Crystal  Symmetry  System  Method  Remark  κL ∥ a (within one 100 nm grain) [W m-1 K-1]  Single-grain lattice thermal conductivity κl (b axis, 100 nm grain) [W m-1 K-1]  Phonon thermal conductivity in the c direction inside one 100 nm grain [W m-1 K-1]
MnTiO4 (manganese titanium oxide)  P21/c  at T = 300 K  r2SCAN+U  -  8.9  8.1  10
CaB2S4  Cccm  at T = 300 K  r2SCAN  -  14  3.2  2.8
SrPdWO6 (strontium palladium tungsten oxide)  P312  at T = 300 K  r2SCAN  -  4.0  4.0  2.2
Ga2Al2GeO8  C2/m  at T = 600 K  r2SCAN  -  3.1  9.2  4.2
ScO2 (scandium oxide)  C2/m  at T = 300 K  r2SCAN  -  18  17  15
CrTiAsO6  P-31c  at T = 300 K  r2SCAN+U  -  8.6  8.6  7.7
FeSn2(BO3)2  C2/m  at T = 300 K  r2SCAN+U+rVV10  -  2.5  2.5  1.1
BaTm2S4  Pnma  at 600 K  r2SCAN+rVV10  -  1.1  2.2  1.2
Ba2MgP2 (barium magnesium phosphide)  Cmc21  at T = 600 K  r2SCAN+rVV10  -  1.6  0.72  1.0
Ag3CuF8 (silver copper fluoride)  R-3m  at T = 300 K  r2SCAN  metallic, and in good metals electrons carry most of the heat; the lattice part leaves out scattering by electrons, so may be too high  2.0  2.0  2.7
NiTa2Te2O10  P-1  at T = 300 K  r2SCAN+U  -  3.1  3.1  3.8
BeSiAsP  I212121  at T = 600 K  r2SCAN  -  16  17  11
LaGaOS2  Pca21  at T = 600 K  r2SCAN  -  2.2  0.93  2.7
Fe-Ga compound FeGa  R-3m  at T = 300 K  r2SCAN  metallic, and in good metals electrons carry most of the heat; the lattice part leaves out scattering by electrons, so may be too high  1.8  1.8  2.3
Cu3MgFe2O8  R-3m  at 600 K  r2SCAN+U  metallic, and in good metals electrons carry most of the heat; the lattice part leaves out scattering by electrons, so may be too high  3.9  3.9  4.3
CaGa2O4  Pna21  at 600 K  r2SCAN  -  1.3  1.2  1.5
MgCo3MnO8 (magnesium cobalt manganese oxide)  C2  at T = 600 K  r2SCAN+U  -  11  12  6.5
Hg2SnSiAs4  I-4  at T = 300 K  r2SCAN+rVV10  -  0.69  0.69  0.58
Ca3Se2S  Immm  at T = 300 K  r2SCAN+rVV10  -  6.8  7.7  5.3
RhOF  Pmmn  at T = 300 K  r2SCAN+rVV10  -  70  26  3.5
Sr5Mn5O13 (strontium manganese oxide)  P4/m  at T = 600 K  r2SCAN+U  -  1.8  1.8  2.7
PbFCl-type CaHBr  -  at T = 600 K  r2SCAN+rVV10  -  2.2  2.2  0.80
Y2S3 (yttrium sulfide)  Pnma  at T = 600 K  r2SCAN  -  1.4  2.1  1.4
LaGaSe2 (lanthanum gallium selenide)  Pm  at T = 300 K  r2SCAN+rVV10  -  2.5  2.5  2.7